DFT results

At the HSE06 with spin-orbit coupling where it matters, over all directions level, Ca4ZnO5 (I4, #79) shows an electron effective mass of 0.43 m_e.
According to r2SCAN, MgHgO2 (R-3m) has an electron effective mass of 0.49 m_e.
At the r²SCAN+rVV10, without spin-orbit coupling, over all directions level, Tl2CdGeTe4 (I-42m, #121) shows an electron effective mass of 0.24 m_e.
At the HSE06 with spin-orbit coupling where it matters, over all directions level, PtSi3P2 (P1, #1) shows an electron effective mass of 0.26 m_e.
At the r2SCAN level, GaCl2 (Pnna, #52) shows an electron effective mass of 1.78 m_e.
According to HSE06 with spin-orbit coupling where it matters, Ag2TcCl6 (R-3, #148) (remark: without spin-orbit coupling) has an electron effective mass of 3.03 m_e.
According to r²SCAN+rVV10, without spin-orbit coupling, over all directions, Sr2PdO3 (Immm, #71) has an electron effective mass of 0.52 m_e.
According to r²SCAN+rVV10, without spin-orbit coupling, over all directions, CdVO3Cl (Pnma, #62) has an electron effective mass of 8.00 m_e.
At the r²SCAN, without spin-orbit coupling, over all directions level, Sc3In5O12 (Ia-3d, #230) shows an electron effective mass of 0.33 m_e.
At the HSE06 with spin-orbit coupling where it matters, over all directions level, Be2Ge2Sb3P (C2) (carriers: both) shows an electron effective mass of 0.33 m_e.
At the r²SCAN, without spin-orbit coupling, over all directions level, Lu2Zr2O7 (C2/m) shows an electron effective mass of 0.51 m_e.
At the HSE06 with spin-orbit coupling where it matters, over all directions level, AlGeTe (R-3m) shows an electron effective mass of 0.11 m_e.
At the r2SCAN level, MgBe2Se3 (Cc, #9) shows an electron effective mass of 0.39 m_e.
According to HSE06 with spin-orbit coupling where it matters, over all directions, AgInSiS4 (I-4, #82) has an electron effective mass of 0.30 m_e.
According to HSE06 with spin-orbit coupling where it matters, over all directions, Ag2ZnSiS4 (I-4, #82) has an electron effective mass of 0.24 m_e.
At the HSE06 with spin-orbit coupling where it matters, over all directions level, K2Zn6O7 (P42/mnm) shows an electron effective mass of 0.31 m_e.
At the HSE06 with spin-orbit coupling where it matters, over all directions level, BaY2MgO5 (Immm, #71) shows an electron effective mass of 0.74 m_e.
At the HSE06 with spin-orbit coupling where it matters, over all directions level, ThZnAsN (P4/nmm) shows an electron effective mass of 0.25 m_e.
At the HSE06 with spin-orbit coupling where it matters, over all directions level, AgHg2AlS4 (I-42m, #121) shows an electron effective mass of 0.17 m_e.
At the r2SCAN level, MgHg2CdSe4 (I-42m, #121) shows an electron effective mass of 0.09 m_e.
According to r²SCAN, without spin-orbit coupling, over all directions, Be2GeSiN4 (I-4, #82) has an electron effective mass of 0.40 m_e.
According to r²SCAN+rVV10, without spin-orbit coupling, over all directions, CsTlSiSe3 (C2/m) has an electron effective mass of 0.98 m_e.
At the r²SCAN+rVV10 level, Cu9In11Se20 (I-4) shows an electron effective mass of 1.05 m_e.
According to HSE06 with spin-orbit coupling where it matters, over all directions, AgZn3GaS5 (P1, #1) has an electron effective mass of 0.21 m_e.